compound & symmetry & system & functional & remark & hole mass (harmonic mean over directions) [m_e] \\
\hline
ZnCd3S3Te & Cm & - & GGA-PBEsol & doubtful: the gap is so narrow that the bands may be inverted & 0.194 \\
CdBe2Se3 & Fdd2 & - & HLE17 & - & 0.602 \\
Bi2S2Se & Immm & - & rev-vdW-DF2 & doubtful & 0.235 \\
ordered WSe0.5Te1.5 & Cm & - & optB88-vdW & - & 1.177 \\
Ag6AsPO8 & R3 & - & mBJ & - & 2.529 \\
AuI & C2/m & 2D slab, 4 monolayers & rVV10 & doubtful & 0.255 \\
ordered SrS0.2Se0.8 & I4/mmm & - & DFT-LDA & - & 0.419 \\
Sr4SbBr5 & C2/m & - & r²SCAN & - & 0.635 \\